1. m-hafnium oxide, C_O-Sn_Hf pair, O sublattice position coordinated by 4 Hf atoms, mean separation 2.20 Å, total spin magnetization 1 μB (charge state -1), 0 μB (charge state -2): HISS (remark: one charge is never the lowest (negative U); the host also self-traps holes; from an extrapolated curve; such barriers missed their lab check, and real ones can be far lower) classical barrier to hole trapping by the defect in charge state -2, from configuration-coordinate curves 1.83 eV
2. InGaZnO4 in P2/m, Ga on Zn's site next to a vacancy of Zn, with its cations ordered, net spin 1 μB at charge 0 and 0 μB at charge -1: HSE06 (remark: one charge is never the lowest (negative U); the carrier changes its orbital on the way; such barriers missed their lab check, and real ones can be far lower) electron capture barrier E_b (classical, CCD, initial charge state q = 0) 0.22 eV, non-radiative electron-capture barrier by Marcus theory, starting from charge state 0 0.37 eV, non-radiative hole-capture barrier by Marcus theory, starting from charge state -1 0.00 eV